DFT results

At the revPBE level, MgGePBi in R3m, No. 160 (at 2 GPa) shows a mean Fermi speed of 7.896 10⁵ m/s.
According to DFT (PBE), HfZrN2 in P-6m2 (+0.8% biaxial strain in the (0001) plane) (remark: doubtful) has a mean Fermi speed of 4.769 10⁵ m/s.
According to DFT-LDA, TiSSe in R3m, No. 160 has a mean Fermi speed of 2.041 10⁵ m/s.
At the DFT (PBEsol) level, AuIn in P4/mmm, No. 123 (remark: doubtful) shows a mean Fermi speed of 10.13 10⁵ m/s.
According to DFT (PBEsol), CoRu in P21/m (on the lattice of CoFe) (remark: doubtful) has a mean Fermi speed of 2.768 10⁵ m/s.
At the PBEsol+SOC level, fcc metallic silver shows a mean Fermi speed of 13.96 10⁵ m/s.
At the DFT (PBE) level, Sn2GeC in P-4m2, No. 115 shows a mean Fermi speed of 3.804 10⁵ m/s.
According to WC, MnFe3 in P-6m2, No. 187 (remark: doubtful) has a mean Fermi speed of 3.410 10⁵ m/s.
At the PW91 level, LaIn3 in Pm-3m, No. 221 (remark: doubtful) shows a mean Fermi speed of 6.006 10⁵ m/s.
At the DFT (PBEsol) level, RuGe2 in Fm-3m (on the lattice of RuCu2) (remark: doubtful) shows a mean Fermi speed of 4.997 10⁵ m/s.
According to SCAN, AuCd in Pm-3m, No. 221 (on the lattice of AuZn) (remark: doubtful) has a mean Fermi speed of 16.51 10⁵ m/s.
According to r2SCAN+D3(BJ), CuGaO2 (copper(I) gallium oxide) in I4mm, No. 107 (at 8 GPa) has a mean Fermi speed of 4.726 10⁵ m/s.